Simulation summary

crystal, symmetry, theory, result
VMoO5, P4/n, PBEsol+DMFT, largest local d moment surviving at long times in the paramagnet 0.803 μ_B; maximum short-time (τ = 0) d-shell moment 1.591 μ_B
Cs4Ca4AsPSb2, I4mm, r2SCAN meta-GGA, bulk modulus B_0 20 GPa